compound & symmetry & system & theory & computed band gap [eV] \\
\hline
W$_3$O$_5$Se$_4$ & Amm2 & under an applied pressure of 1.5 GPa & r2SCAN+rVV10 & 0.0 \\
Hf$_5$Nb$_3$N$_8$ (hafnium niobium nitride) & P2/m & -1.5% strain applied along the [100] axis & PBE & 0.0 \\
ordered Cd$_{0.5}$Zn$_{0.5}$O & P$\bar{4}$m2 & -2.4% (001) biaxial strain & r2SCAN+D3(BJ) & 0.3 \\
Mg$_3$PSb & P3m1 & - & GLLB-SC & 1.8 \\